With DFT-r2SCAN, we obtain for orthorhombic DyMgB₄ in Cmmm, No. 65 a K0 of 163 GPa.

Calculations on monoclinic AgBi₂InS₅ in C2/m, No. 12 with DFT-r2SCAN yield a K0 of 48 GPa.

With DFT-r2SCAN, we obtain for cubic germanium nitride in P4̄3m, No. 215 a K0 of 174 GPa. Measurements on Ge3N4 (γ, Fd-3m) find a bulk modulus of 296 GPa.

With r²SCAN+U, we obtain for hexagonal CuCoO₂ in P6₃/mmc, No. 194 a K0 of 201 GPa.

With r²SCAN+rVV10, we obtain for monoclinic Lu₃Se₄ in C2/m, No. 12 a K0 of 58 GPa.

Calculations on CaCu3Co4O12 in Im-3 with DFT-r2SCAN yield a K0 of 231 GPa.

With r²SCAN+D4, we obtain for Pt3Te2 in R-3m a K0 of 61 GPa.

Calculations on Ga2SnTe in I-42d with r²SCAN+rVV10 yield a K0 of 47 GPa.

Calculations on cubic IrGe₂ in Fm3̄m, No. 225 with r²SCAN+rVV10 yield a K0 of 163 GPa.

Calculations on Sr6CaY2O9 in P-31m with r²SCAN+rVV10 yield a K0 of 113 GPa.

With r²SCAN+rVV10, we obtain for La2CuSbS5 in Pnma a K0 of 66 GPa.

Calculations on rhombohedral NaAg₃Sc₄S₈ in R3̄m, No. 166 with DFT-r2SCAN yield a K0 of 76 GPa.